compound & symmetry & system & functional & remark & result \\
\hline
SiC & F-43m, cubic & pure shear stress on the (110) plane in the [001] direction & RPBE & the same calculation in r2SCAN missed its lab check & theoretical shear strength at the first true-stress peak 49.2 GPa \\
NiAl & Pm-3m, cubic & randomly distributed substitutional Cu on Ni sites, Ni-site fraction 24%, overall site fraction 11.8/100 & GGA-PBEsol & - & typical nearest-neighbour Cu–Cu separation 2.89 Å; typical separation of Cu from its nearest Ni neighbour 2.85 Å; typical separation of Cu from its nearest Al neighbour 2.50 Å; typical nearest-neighbour Ni–Ni separation 2.86 Å; typical separation of Ni from its nearest Al neighbour 2.47 Å; typical nearest-neighbour Al–Al separation 2.83 Å \\
porous organosilica glass (SiCOH) with Me/Si = 2/3 (simulation cell: Si27C18O45H54) & - & reaction Si-CH3 + HBr → Si-Br + CH4 of one molecule with one Si-CH3 bond, attack on Si bonded to 3 O and 1 C, cleaving one 1.84 Å bond to C that carries 3 H and 1 Si, at 111°, 111° and 112° to that bond, site chosen for low TS energy & transition-state theory on r2SCAN+rVV10 & not checked against measurements; the glass is a bond-switching model; no tunnelling or back reaction & log10 of the pre-exponential factor in s⁻¹ at 900 °C, including the zero-point contribution 12.0 \\
GaN:As (P63mc, [As] = 2.7×10²¹ cm⁻³, 6.25% of N sites) & - & neutral dopants on a regular lattice, r2SCAN cell of the dopant-free crystal, SOC off & r²SCAN & not checked against measurements & calculated energy gap of the pure host crystal 2.327 eV; calculated energy gap between the highest occupied and lowest unoccupied bands of the doped cell on the k-point mesh 1.182 eV \\
reactant complex of the gas-phase abstraction Ti(N(CH3)2)2Cl2 + H → Ti(CH3NCH2)(N(CH3)2)Cl2 + H2 & - & multiplicity = 2 & PW6B95-D3(BJ)//ωB97X-D3(BJ) & not checked against measurements & enthalpy minus the summed enthalpies of the isolated reactants, all at 298 K -1.1 kJ mol⁻¹ \\
initially clean Au(100) after adsorption of 3.0 S atoms per nm² & - & reaction 1/2 S2(g) → S(surface), 1.34 nm² supercell & RPBE//r2SCAN+rVV10 & r2SCAN+rVV10 missed its lab check & average ΔE of reaction over the coverage range from zero to the present coverage -0.85 eV; avg. reaction energy, initial coverage 0.7 nm⁻², final coverage as stated -0.88 eV \\
amorphous oxide with a metal composition of In:Ga:Zn = 1:4:1 & - & O atom (of those within 4 Å) whose 1s level changes most at interstitial H (charge -1) & LAK ΔSCF on r2SCAN geometries & not checked against measurements; a learned potential made the glass; without the cell's charged background, about 0.2 eV higher per unit of positive charge; some sites include a lasting rearrangement of the glass; most sites probably have a lower form & O 1s XPS binding energy shift from the oxygen average of the defect-free film, mean of the 4 sites coordinated to 1 In and 2 Ga -0.53 eV; O 1s BE shift vs. the defect-free film's O mean (average of the 4 sites with 1 In, 2 Ga, and 1 Zn nearest neighbors) -0.24 eV \\
Si dangling bond backed by two O and one Si near the SiO2/Si(110) interface & - & 1.4 Å into the amorphous SiO2 from interface 1, total charge 0, reaction: Si-F + H2O → Si-OH + HF & RPBE + transition-state theory with a kT/h prefactor & one path at one site in one model; a route with other bond changes is lower; not checked against measurements & log10 k_f (k_f in s⁻¹, ZPE-corrected) at 125 °C -8.0; log10 k_f (k_f in s⁻¹, ZPE-corrected) at 400 °C 0.8 \\